Compound & Space group & Theory & Calculated direct band gap [eV] \\
\hline
Na3Cr2VTe6 & C2/m & HSE & 0.58 \\